Computed values

N diffusion along the (21-31) twin boundary in hcp Ru / RPBE (remark: the same calculation in r2SCAN missed its lab check) / solute segregation energy from the preferred site in bulk ruthenium (negative for binding): -1.58 eV